compound	space group	case	functional	remark	result
amorphous oxide with a metal composition of In:Ga:Zn = 1:3:6	-	O atom (bonded to 2 Ga and 1 Zn; 2.09 Å from the defect) at interstitial H (charge -1; as a hydroxyl; nearest metals Ga at 2.4 Å, Zn at 2.5 Å, Zn at 2.6 Å, Zn at 2.7 Å and Ga at 2.9 Å)	LAK on r²SCAN geometries	such values missed their lab check; a learned potential made the glass; metals trap two of the electrons, and in HSE06 such forms are almost never as stable as charge +1; includes a lasting rearrangement of the glass	quadrupole coupling C_Q of ¹⁷O 3.46 MHz
cleavage of iodine from surface-bound SiICH3, with SiCH3 and I both staying adsorbed, on tetragonal MoSi2(112) terminated by silicon	-	-	harmonic transition-state theory on rev-vdW-DF2	this method missed its lab check on barriers; the saddle is mainly another motion than the bond's breaking	log10 of the forward rate constant in s⁻¹ (200 °C) 11.1; log10 of the forward rate constant in s⁻¹ (300 °C) 11.4; log10 of the forward rate constant in s⁻¹ (400 °C) 11.5
clean alpha-Al2O3 (0001)	-	gain peak (mostly the antisymmetric C-H stretch of CH3 bonded to Si) in the infrared difference spectrum (after less before, reacting groups only, field normal to the surface, 20 cm-1 line width) of the step SiMe3(NMe2) → SiMe3* + NMe2*, simulation cell of 1.4 nm²	r²SCAN+rVV10	such values missed their lab check in r2SCAN+rVV10; the product may have lower forms	harmonic wavenumber 3090 cm-1
MoO2(NH2)Br2* → MoO2(NH)Br2* + H* on the Mo/N-terminated β-Mo2N(001) surface	-	-	harmonic transition-state theory on optB88-vdW//rev-vdW-DF2	the same calculation in rev-vdW-DF2 missed its lab check on barriers	log10 of the forward rate constant in s⁻¹ (200 °C) -2.2; log10 of the forward rate constant in s⁻¹ (300 °C) 0.6; log10 of the forward rate constant in s⁻¹ (400 °C) 2.5; log10 of the backward rate constant in s⁻¹ (300 °C, per site at unit coverages) 2.6
InGaZnO4 (IGZO)	P2/m	Se_O, ordered cation arrangement, O site bonded to 1 Ga and 3 In at 2.15 Å on average, net magnetization 0 μB (q = +4), 1 μB (q = +3)	DD-r²SCAN	it has rearranged away from the named sites; one charge is never the lowest (negative U); an unsure charge correction; such values missed their lab check	relaxation energy (charge +4, from the geometry of charge +3) 2.21 eV; Huang Rhys factor (charge +4, from the geometry of charge +3) 54; effective phonon energy (charge +4, along the +4/+3 configuration coordinate) 39 meV; effective phonon energy (charge +3, along the +4/+3 configuration coordinate) 22 meV
amorphous oxide with a metal composition of In:Ga:Zn = 4:1:1	-	O atom (bonded to 3 In and 1 Zn; 3.36 Å from the defect) at interstitial H (charge +1; as a hydroxyl; nearest metals In at 2.7 Å, In at 2.7 Å, In at 2.8 Å, In at 3.0 Å and In at 3.1 Å)	HSE06 on r²SCAN geometries	such values missed their lab check; a learned potential made the glass; the structure isn't a minimum in HSE06; includes a lasting rearrangement of the glass	quadrupole coupling C_Q of ¹⁷O -1.19 MHz
the gas-phase dissociative ionization e⁻ + InH(NH3) → InH⁺ + NH3 + 2 e⁻	-	-	ωB97M-V//ωB97X-D3(BJ)	not checked against measurements	thermochemical threshold energy at 0 K 8.38 eV
gas-phase dissociative electron attachment e⁻ + TiCl3(NMe2) → TiCl3 + NMe2⁻	-	-	PBE0-D3(BJ)//ωB97X-D3(BJ)	not checked against measurements	thermochemical threshold energy at 0 K 2.59 eV
substitutional fluorine impurity (F_O) in amorphous In-Ga-Zn-O of composition In:Ga:Zn = 2:2:1	-	O site with Ga, Zn and In neighbors at 1.83, 1.99 and 2.18 Å in the pristine host, Fermi level at the CBM, relative to ½F2 and ½O2	DFT (r2SCAN)	a learned potential made the glass; not checked against measurements; one site in one model; in a larger cell the conduction band may take its electrons	formation energy (charge -1) 0.72 eV
Pt (platinum)	Fm-3m	under (001)[110] shear, all other stress components relaxed	DFT (r2SCAN)	a lower, probably false magnetic state was set aside; past the first instability in r2SCAN	volume change (at 17.5% shear strain) 2.0 %
[TaO(OH)3(H2O)2](aq) + HNO2(aq) = [Ta(NO2)(OH)4(H2O)](aq) + H2O	-	ligand, in any protonation state: nitrite	PBE0-D3(BJ)/SMD//B3LYP-D4 with no outer waters	not checked against measurements, and ωB97M-V/SMD's mean absolute error on binding constants is 8.1 log units	log10 of the equilibrium constant at 25 °C 4.7
the aqueous equilibrium [CdCl(H2O)5]⁺ ⇌ [CdCl(OH)(H2O)3] + H2O + H⁺	-	-	PBE0-D3(BJ)/SMD//B3LYP-D4 with no outer waters and a literature proton hydration energy	the same calculation in ωB97M-V/SMD missed its lab check; the method's mean absolute error on like measurements is 4.1 log units	pKa at 25 °C 11.1
substrate-free film of 2 cation layers cut parallel to (001) from crystalline GeO2 of the α-PbO2 structure type (Pbcn)	-	indexed with a = 4.3 Å, b = 5.3 Å, c = 4.8 Å, no adsorbates	PBEsol on r²SCAN+rVV10 geometries	not checked against measurements; the film left that phase as it relaxed, and what it became depends on the search	excess energy per surface area (mean of both faces, relative to the crystal) 0.884 J/m²; energy relative to the bulk rutile (P42/mnm) phase 730.2 meV per cation; magnitude of the difference between its faces' vacuum levels 0.00 eV
the gas-phase dissociative electron attachment e⁻ + GeCl3(NMe2) → GeCl3 + NMe2⁻	-	-	PBE0-D3(BJ)//ωB97X-D3(BJ)	not checked against measurements	thermochemical threshold energy at 0 K 2.51 eV
a regular Si-O bond near the interface of amorphous La2O3 on amorphous SiO2	-	2.7 Å into the amorphous SiO2 from interface 1, total charge 0, reaction: Si-O + a free H atom → Si• + H-O	LC-ωPBE	one path at one site in one model; an end point may not be fully relaxed; may include a change elsewhere in the stack; more than one step, with one saddle converged; not checked against measurements	forward barrier 0.09 eV
gaseous AlH2(iBu)	-	name: dihydrido(isobutyl)aluminium	ωB97M-V without VV10//ωB97X-D3(BJ)	-	dipole moment 1.02 D